Computed values

1. O-covered Ti(0001) prepared by dosing 3 L of O2 at 350 K: kinetic Monte Carlo on the mean of r2SCAN and BEEF-vdW Θ(O) 0.30 ML
2. oxygen on a monolayer of Rh on Ru(0001), after 3 L of O2 at 400 K: kinetic Monte Carlo on the mean of r2SCAN and BEEF-vdW Θ(O) 0.26 ML
3. oxygen on Pd(111), after 300 L of O2 at 600 K: kinetic Monte Carlo on r2SCAN (VASP) Θ(O) 0.23 ML
4. oxygen adsorbed on a single atomic layer of palladium on gold (111) after a dose of 10 langmuir of O2 at 450 kelvin: kinetic Monte Carlo on BEEF-vdW (VASP) Θ(O) 0.01 ML
5. oxygen adsorbed on a single atomic layer of platinum on iridium (111) after a dose of 3 langmuir of O2 at 350 kelvin: kinetic Monte Carlo on BEEF-vdW (VASP) Θ(O) 0.00 ML
6. oxygen adsorbed on a single atomic layer of palladium on platinum (111) after a dose of 10 langmuir of O2 at 450 kelvin: kinetic Monte Carlo on the mean of r2SCAN and BEEF-vdW (remark: a saddle wasn't confirmed) Θ(O) 0.01 ML
7. O-covered Mo(110) prepared by dosing 300 L of O2 at 600 K: kinetic Monte Carlo on BEEF-vdW (VASP) Θ(O) 0.99 ML
8. oxygen on Co(0001), after 3 L of O2 at 350 K: kinetic Monte Carlo on the mean of r2SCAN and BEEF-vdW (remark: a bulk oxide is more stable) Θ(O) 0.27 ML